crystal; space group; system; method; formation energy E_f [eV]
Cs3RbS2; P-4m2; neutral S vacancy, 24-atom cell, from the pure elements; r2SCAN+D3(BJ); 4.4